With r2SCAN+rVV10 shifted to the HSE06 gap, we obtain for C14H10Cl3NO4 (space group C2) a direct absorption edge (α = 1 μm⁻¹) of 4.18 eV, a calculated energy difference ΔE (absorption onset minus band gap) of 0.02 eV, a direct absorption edge (α = 10 μm⁻¹) of 4.25 eV, a linear absorption coefficient (direct transitions, 589 nm) of 0.00 per μm and a η_max of an ideal 0.5 μm thick solar cell (direct transitions only) of 0.0 %.